First-principles data

amorphous HfO2 with 6.7 OH per nm², surface Hf atom (bonded to 6 O, and to Cl of the adsorbate; 3.2 Å below the adsorbate-free surface's top heavy atom) beside reacted SiCl4 (split into Cl3Si (on O) and Cl (on Hf)), coverage 0.84 per nm² by HSE06 ΔSCF on r2SCAN+rVV10 geometries (remark: its lab check passed, but had no case like this; one small patch, and a learned potential made the glass; other products may be lower; less sure for a transition metal in a compound) => XPS chemical shift of Hf 4f7/2 from the substrate component 0.35 eV